DFT results

tantalum nitride (TaN) in P6̄2m, no. 189, vacancy-assisted Pd migration, replacing tantalum, with a tantalum-site vacancy as its partner
functional: r²SCAN
remark: not checked against measurements; activation energies built on it missed their lab check
energy barrier for migration parallel to [001]: 3.75 eV
upper limit on the migration energy for diffusion in all three dimensions: 5.27 eV
energy of the highest solute–vacancy exchange transition state above the lowest-energy solute–vacancy pair: 3.75 eV